Within PBEsol on r2SCAN+rVV10 geometries, an unsupported 8-cation-layer (011) slab cleaved from ferroelectric o-Hf₀.₅Zr₀.₅O₂ (Pca21) (polarized along c, alternating planes of hafnium and zirconium, 3 oxygen per 37 Å² of each face exchanged for 2 fluorine apiece) (remark: not checked against measurements; includes the effect of the field from its faces' net charge; rough, as the bare film leaves this phase) is found to have a reaction energy relative to the bare film per O replaced by 2 F, consuming HF and releasing H₂O (negative if favorable) of -1.502 eV.

a free-standing (001) film of 6 cation layers cut from polar orthorhombic (Pca21) HfO2 (polar axis c, at -3% biaxial strain, with 1 × (OH⁻ added on the positive face and H⁺ added on the negative face) per 25 Å² cell) was studied in r2SCAN+rVV10 (remark: not checked against measurements; rough, as the bare film leaves this phase), where its ΔE per surface charge pair added by H₂O uptake, vs. the bare slab (negative if favorable) equals -0.919 eV.